Simulation summary

Crystal; Space group; Functional; Result
Sc2MgSnC; P4/mmm; DFT-r2SCAN; heat of formation -0.67 eV/atom
Sc2Cu; Cmcm; DFT-r2SCAN; volume per atom 19.4 Å³ per atom
Gd7Pd3; P63mc; DFT-r2SCAN; "average Gd Bader charge 0.93 e; average Pd Bader charge -2.17 e"
Ti3TaN; C2/m; DFT-r2SCAN; "Vzz(Ta) -15.6 ×10²¹ V/m²; quadrupole asymmetry parameter for tantalum 0.55; absolute value of the nuclear quadrupole coupling constant of tantalum 1194 MHz; maximum tantalum nuclear quadrupole resonance (NQR) frequency 248 MHz; Vzz(N) -0.29 ×10²¹ V/m²; quadrupole asymmetry parameter for nitrogen 0.80"